Computed values

Compound & Symmetry & Functional & Result \\
\hline
orthorhombic CrAmS$_3$ & Pnma & DFT-r2SCAN & electric field gradient V$_{zz}$ at Cr -2.03 ×10²¹ V/m²; η$_Q$(Cr) 0.83; magnitude of C$_Q$(Cr) 7.37 MHz; highest-frequency Cr NQR line 4.08 MHz \\
monoclinic SrVO$_3$ & P2$_1$/m & r²SCAN+U & elastic stiffness C11 119 GPa; elastic stiffness C12 75.9 GPa; elastic stiffness C13 57.9 GPa; elastic stiffness C22 217 GPa; elastic stiffness C23 51.0 GPa; elastic stiffness C33 126 GPa \\